Simulation summary

r2SCAN+rVV10 on rescaled r2SCAN geometries predicts that P_{i} in NiSi (No. 62) (host Si forced off its site and replaced there by P, exposed to 1 bar PH3 + 1 bar H2, compound formation suppressed) (remark: not checked against measurements; the lowest interstitial has a host atom off its site, which may take a high barrier to reach; in the undisturbed crystal it would dissolve less, bind to vacancies much more strongly and perhaps move faster) has a log₁₀ ceq (dissolved P atoms per host atom, T = 100 °C) of -33.6, a log₁₀ ceq (dissolved P atoms per host atom, T = 400 °C) of -18.2 and a log₁₀ ceq (dissolved P atoms per host atom, T = 800 °C) of -10.9.
RPBE//rev-vdW-DF2 predicts that the elementary step HI* → H* + I* on the (110) surface of RhAl terminated by both Al and Rh, pre-covered with 4.9 I per nm² (supercell area of 1.01 nm²) (remark: an adsorbed state may be short-lived; a lower path, on which other bonds change too, may exist; the reactant is unbound in this method, so this means little) has a forward activation barrier from the adsorbed reactant of 0.60 eV.
r2SCAN+rVV10 gives polar Pca2₁ ZrO2 containing Sc on 12.5% of cation sites together with compensating O-site vacancies on 3.12% of O sites (coherently strained (001) film, -2% biaxial, disorder represented by one Zr28Sc4O62 quasirandom cell, single ferroelectric domain, 1-axis long, 3-axis parallel to the fluorite-referenced polarization) (remark: not checked against measurements; the polar phase is strongly distorted) an effective d33 of a film clamped by its substrate, along the film normal of 6.01 pm/V.
HISS predicts that Co on B's site in BN (F-43m) (net spin 1 μB at charge +1 and 2 μB at charge 0) (remark: such values missed their lab check) has a reorganisation energy λ for q = +1, starting at the q = 0 equilibrium geometry of 0.52 eV, a S (q = +1, from the q = 0 geometry) of 6.0, an effective phonon frequency ħΩ for charge state +1 in the +1/0 configuration coordinate diagram of 73 meV, a reorganisation energy λ for q = 0, starting at the q = +1 equilibrium geometry of 0.58 eV, a S (q = 0, from the q = +1 geometry) of 6.4 and an effective phonon frequency ħΩ for charge state 0 in the +1/0 configuration coordinate diagram of 79 meV.
harmonic transition-state theory on r2SCAN+rVV10//rev-vdW-DF2 predicts that the bond-breaking step CH3CH2OH* → CH3CHOH* + H* on oxygen-precovered ruthenium (0001), 9.8 O nm⁻² (supercell area of 1.02 nm²) (remark: the same calculation in rev-vdW-DF2 missed its lab check on clean surfaces' barriers; the barrier may be too high, as the path starts above the reactants' lowest state) has a lg(k_fwd/s⁻¹) at 200 °C of 1.1, a lg(k_fwd/s⁻¹) at 300 °C of 3.2, a lg(k_fwd/s⁻¹) at 400 °C of 4.7 and a log₁₀(k_−1/s⁻¹), reverse step, per site with θ = 1 for each reacting adsorbate, T = 300 °C of 9.6.
transition-state theory with Eckart tunneling on PW6B95-D3(BJ)//ωB97X-D3(BJ) gives the gas-phase ligand exchange SiH(CH2CH3)(CH3)2 + Zn(C2H5)2 → SiH(CH2CH3)2(CH3) + Zn(C2H5)(CH3) (remark: not checked against measurements) a log10 k_HPL at 100 °C (k in cm³/molecule/s) of -42.1, a log10 k_HPL at 200 °C (k in cm³/molecule/s) of -36.8, a log10 k_HPL at 300 °C (k in cm³/molecule/s) of -33.3 and a log10 k_HPL at 400 °C (k in cm³/molecule/s) of -30.8.
DFT (r2SCAN) predicts that a Ga atom (neighbours O at 1.82 and 1.97 Å; H at 1.68 Å; nearest metal Zn at 2.76 Å; 1.68 Å from the defect) with the most spin in its sphere at an O vacancy holding one H (charge 0; as H on metal; the missing O was bonded to 1 In, 1 Ga and 1 Zn; nearest metals Ga at 2.1 Å, Zn at 2.2 Å, In at 2.5 Å, Zn at 3.0 Å and Zn at 3.5 Å) in a-In–Ga–Zn–O with cation ratio In:Ga:Zn = 4:2:3 (remark: not checked against measurements; a learned potential made the glass; it may ionize in a larger cell; this method's Ga and In couplings were 30 to 70% too small in two measured radicals; the isotropic part lacks core polarization; this form is never the stable one in HSE06) has an isotropic ⁶⁹Ga hyperfine interaction A_iso of 2721 MHz, a ⁶⁹Ga hyperfine tensor eigenvalue closest to zero of 2646 MHz, a ⁶⁹Ga hyperfine principal value (intermediate in magnitude) of 2649 MHz and a largest-magnitude ⁶⁹Ga A-tensor principal component of 2869 MHz.
BEEF-vdW on rev-vdW-DF2 geometries predicts that an ordered monolayer of the thiol C2H6S (R-SH → RS* + ½ H2, R = ethyl) on clean Al(111) single-crystal surface (4.15 molecules/nm², 2 per cell) (remark: not checked against measurements) has a work function of the bare surface of 4.27 eV.